Calculated properties

formula, symmetry, case, functional, hole drift mobility along the second-best axis at T = 600 K from AMSET [cm² V⁻¹ s⁻¹], fraction of hole scattering due to polar phonons in the pure crystal at 600 K [%], polar optical phonon scattering rate of holes in the pure crystal at 600 K [per ps], hole mobility at p = 10¹⁹ cm⁻³ and 600 K (AMSET) [cm² V⁻¹ s⁻¹], AMSET electrical conductivity at 600 K for a hole concentration of 10¹⁹ cm⁻³ [S/cm], "p-type PF_max (AMSET, best axis, 600 K) [μW/(cm K²)]"
BaCaSn, Pnma, "temperature: 600, carriers: holes, doping: 19", r²SCAN, 8, 91, 222.0, 5, 9, 10.4
orthorhombic PdCuSbS3, #19, "temperature: 600, carriers: holes, doping: 19", r²SCAN, 10, 92, 118.2, 9, 15, 15.3